Simulation summary

Formula; Symmetry; Functional; Result; expt.
Zr2VRe3; P6_3/mmc, No. 194; DFT (r2SCAN); net magnetization 0.00 μ_B/atom; -
Mg4O(SO4)3; I-43m, No. 217; DFT (PBE); mean atomic volume 12.8 Å³/atom; -
HfZr4Sb4; P-6c2; r2SCAN+rVV10; ΔEf -0.76 eV atom⁻¹; -
ThUIr2Ge4; Immm; DFT (PBE); net magnetization 0.00 μ_B/atom; -
Hf4NiCu; I422; DFT (PBE); net magnetization 0.00 μ_B/atom; -
Li3Ca3SbAs2; P-62m; DFT (r2SCAN); "G 38.4 GPa; modulus of elasticity in tension 90 GPa"; -
CoNi3Al3Si; R3; DFT (r2SCAN); "calculated density 6.14 g/cm3; ΔE vs. competing phases 46 meV/atom; cohesive energy 4.85 eV atom⁻¹; density of states at the Fermi level 0.20 per eV per atom"; -
tetragonal Sr2FeOsO6; -; r2SCAN with spin-orbit coupling in second variation; orbital magnetic moment of the most magnetic atom (r2SCAN) 0.045 μB; -
CuTe2Cl; Pcca, No. 54; hybrid DFT (HSE06); computed Eg 1.33 eV; CuTe2Cl (P21/c): optical gap 1.2 eV (single crystal, 298 K, spectral reflectance)
CsAgZnS2; Cmme; r2SCAN+rVV10; net magnetization 0.00 μ_B/atom; -
CdC6I2; P6_3mc, No. 186; hybrid DFT (HSE06); Eg^HSE06 0.00 eV; -
Li2LuBe2As3; R-3m; r2SCAN+rVV10; net magnetization 0.00 μ_B/atom; -
AgCu(SeO3)2; P2_1/m, No. 11; DFT (r2SCAN); "calculated density 5.57 g/cm3; ΔE vs. competing phases 34 meV/atom; cohesive energy 3.55 eV atom⁻¹"; -
CaBeSiO4; I-4; hybrid DFT (HSE06); computed Eg 7.18 eV; -
CaPdCl6; R3; r2SCAN+rVV10; "reaction energy for Cl2 evolution 0.57 eV per molecule; first-step weight loss due to Cl2 release 9.9 %"; -
K3AgS2; P42/mcm; HSEsol; "computed direct gap Eg^dir 3.10 eV; calculated density 2.62 g/cm3"; -
Na2AuAs; Cmcm, No. 63; HSEsol; ΔEf -0.52 eV atom⁻¹; -
MnNpF6; P2_1/m, No. 11; DFT (r2SCAN); mean atomic volume 12.1 Å³/atom; -
Rb2PtI6; Fm-3m, No. 225; rev-vdW-DF2; "calculated density 5.35 g/cm3; ΔE vs. competing phases -45 meV/atom"; -
Fe2NiRh; P4/mmm, No. 123; DFT (r2SCAN); "calculated density 9.10 g/cm3; ΔE vs. competing phases 70 meV/atom; cohesive energy 4.97 eV atom⁻¹; density of states at the Fermi level 0.78 per eV per atom"; -
PdCl2; R-3, No. 148; r2SCAN+rVV10; ΔEf -0.66 eV atom⁻¹; PdCl2 (phase not stated): formation enthalpy -180 kJ/mol (298 K)
RbLiHgCl4; I-4; r2SCAN+rVV10; ΔEf -1.60 eV atom⁻¹; -
RbRh2VTe6; P-31m; r2SCAN+rVV10; "calculated density 5.60 g/cm3; ΔE vs. competing phases 93 meV/atom; cohesive energy 3.77 eV atom⁻¹; density of states at the Fermi level 0.43 per eV per atom"; -
MgAl2H8; P1, No. 1; vdW-DF-cx; ΔE vs. competing phases 70 meV/atom; -